Calculated properties

NbMn2 in P63/mmc, dilute Ta solute / r²SCAN (remark: it replaces Nb; with a chemical potential of -0.17 eV for the replaced atom) / enthalpy of solution from the pure element: -0.27 eV
PdCo in Cmcm, #63, manganese dissolved at low concentration / r²SCAN (remark: it replaces Co; with a chemical potential of 0.0 eV for the replaced atom) / enthalpy of solution from the pure element: -0.83 eV